First-principles data

| Crystal | Symmetry | Case | Theory | Remark | Workfunction [eV] |
|---|---|---|---|---|---|
| Mo3Pd2N | P4132 | (001) surface, 10.2 Å film | r2SCAN+SOC | - | 4.31 |
| tetragonal hafnium niobium vanadium carbide HfNb₂VC₄ | No. 139 | (100) facet, 6.6 Å thick film | r2SCAN+SOC | - | 3.43 |
| titanium sulfide TiS₂ | - | 2D slab | LDA | doubtful | 5.91 |
| ordered Hf₀.₅Zr₀.₅TaSi | - | (100)-oriented slab, around 8 angstroms thick, outermost tantalum swapped out for titanium | HSE | - | 4.01 |
| Sr3MgIn | Cmcm | (001) surface, 5.8 Å film | HSE | - | 2.68 |
| orthorhombic platinum germanide PtGe₂ | No. 58 | (110) facet, 4.2 Å thick film | HSE | - | 5.13 |
| tetragonal Y-Au-Zn compound Y₃Au₂Zn | No. 123 | (110) facet, 12.6 Å thick film | HSE | - | 3.44 |
| rhombohedral S₂SeY₄ | No. 166 | (101̄1) facet, 6.6 Å thick film | HSE | - | 3.39 |